crystal, system, theory, remark, mean length of the stretching bonds [Å], Cartesian force constant between the bond's two atoms (along the bond) [eV/Å²]
low-cristobalite SiO2(101) (single-silanol coverage: 4.9 nm⁻²), "band of the symmetric C-H stretch of CH2 bonded to C and O (one mode per cell) at the reacting site after the step O-H* + SiMe3(OEt) → O-SiMe2(OEt)* + CH4, cell covering 1.6 square nanometres", r²SCAN+rVV10, the product may have lower forms, 1.097, 28.7